Calculated properties

* an SnS-type monolayer of PbSnSSe (Sn and S above, Pb and Se below), relaxed from a polar start: LDA (remark: not checked against measurements) armchair-direction cell parameter 4.258 Å, lattice constant along the zigzag direction 4.140 Å, thickness measured from the bottom atomic plane to the top atomic plane 2.81 Å, polar shift of the metal sublattice along the armchair direction 0.210 Å, in-plane dipole moment per unit area (2D polarization) 179 pC/m, V(top vacuum) − V(bottom vacuum) -0.520 V